Compound, Space group, Method, Bulk modulus [GPa]
LaY5In6, "Immm, orthorhombic", r2SCAN, 59
MgGaAlTeSe3, "P1, triclinic", r2SCAN+rVV10, 38
YCrIrO6, "P-31c, trigonal", r2SCAN+U, 162
Ni3InSnSe2, "R-3m, rhombohedral", r2SCAN, 82
Ni8P, "I4/mmm, tetragonal", r2SCAN, 219
Cu2NiTi3S8, "R-3m, rhombohedral", r2SCAN, 97
Sc2(SO3)3, "P6_3/m, hexagonal", r2SCAN, 18
Ca3Ta2O8, "I4_1/a, tetragonal", r2SCAN, 130